{"formula": "Zr2Hf5N7", "sg": "I4/mmm", "xc": "r2SCAN+SOC", "enthalpy of formation [eV atom⁻¹]": -1.90}
{"formula": "GaZn2BaP", "sg": "I4mm", "xc": "r2SCAN", "density of states N(E) averaged over approximately EF ± 0.4 eV [states/eV per atom]": 0.170}
{"formula": "Al3N2P", "sg": "Cm", "case": "neutral P vacancy (site 2 of 2), 36-atom cell, from the pure elements", "xc": "r2SCAN+rVV10", "remark": "doubtful: it includes the strain energy of another functional's geometry", "E_f [eV]": 1.97}
{"formula": "Co4B6O13", "sg": "I-43m", "case": "S_O defect (4-fold site), 1 in 26", "xc": "SCAN+rVV10", "remark": "not the ground state", "total spin moment per cell [μ_B]": 24, "largest on-site spin moment [μ_B]": 2.684}
{"formula": "monoclinic Cu2SiS3", "case": "Mo_Si defect, 1 in 6", "xc": "PBEsol", "total spin moment per cell [μ_B]": 2, "largest on-site spin moment [μ_B]": 1.008}
{"formula": "AlAg", "sg": "P21/m", "case": "Al_Ag× defect (site 1 of 2), 32-atom cell, Ag-rich", "xc": "MACE-MPA-0 (machine-learned potential)", "E_f [eV]": 0.42}
{"formula": "Mo2S3Te", "sg": "P2/m", "case": "2D form, 1 layer", "xc": "HSE06+D3", "remark": "doubtful", "ionisation energy [eV]": 6.46}
{"formula": "SnHgCu2SSe3", "sg": "Cm", "case": "Cl_Se defect (site 1 of 2), 1 in 12", "xc": "HSE06", "calculated largest energy gap near the Fermi level [eV]": 0.219, "calculated HOMO-LUMO energy gap ΔEHL [eV]": 0.000}